{"formula": "amorphous In-Ga mixed oxide with a molar In-to-Ga ratio of 1:1", "case": "O atom (neighbours Ga at 1.84 Å (which has 4 O), In at 2.11 Å (3 O), In at 2.13 Å (5 O); 1.97 Å from the defect) at an O vacancy with one H 3.4 Å away (charge -1; as H on metal; the missing O was bonded to 3 In and 1 Ga; the metals nearest to the vacant site are In at 1.5 Å, In at 2.0 Å, Ga at 2.2 Å, In at 3.3 Å and Ga at 3.6 Å)", "xc": "r2SCAN", "remark": "such values missed their lab check; a learned potential made the glass; metals trap two of the electrons, and in HSE06 such forms are almost never as stable as charge +1", "¹⁷O quadrupole coupling C_Q (eQV_zz/h) [MHz]": 4.85, "asymmetry parameter η of the electric field gradient tensor": 0.19}
{"formula": "a-InGaZnO (In:Ga:Zn = 2:1:3)", "case": "O atom (bonded to 4 Zn at 1.86 to 2.14 Å), pristine structure from quench run 3", "xc": "r2SCAN with semicore states", "remark": "such values missed their lab check; a learned potential made the glass", "¹⁷O quadrupole coupling C_Q (eQV_zz/h) [MHz]": 2.39}
{"formula": "amorphous In-Zn mixed oxide with a molar In-to-Zn ratio of 5:1", "case": "O atom (bonded to 2 In and 1 Zn; to 2 In and 2 Zn without the defect; 1.55 Å from the defect) at an O vacancy holding two H (charge +2; as one H on metal and a hydroxyl; the missing O was bonded to 2 In and 1 Zn; nearest metals Zn at 1.9 Å, In at 2.3 Å, In at 2.5 Å, Zn at 2.7 Å and In at 3.4 Å)", "xc": "LAK on r2SCAN geometries", "remark": "such values missed their lab check; a learned potential made the glass", "¹⁷O quadrupole coupling C_Q (eQV_zz/h) [MHz]": -3.59}
{"formula": "amorphous In-Zn mixed oxide with a molar In-to-Zn ratio of 1:5", "case": "O atom (bonded to 1 In and 3 Zn; 3.03 Å from the defect) at an O vacancy (charge +2; the missing O was bonded to 2 In and 2 Zn; nearest metals In at 2.2 Å, Zn at 2.2 Å, In at 2.4 Å, Zn at 2.5 Å and Zn at 3.2 Å)", "xc": "r2SCAN", "remark": "such values missed their lab check; a learned potential made the glass; the structure isn't a minimum in HSE06", "¹⁷O quadrupole coupling C_Q (eQV_zz/h) [MHz]": -1.63, "asymmetry parameter η of the electric field gradient tensor": 0.81}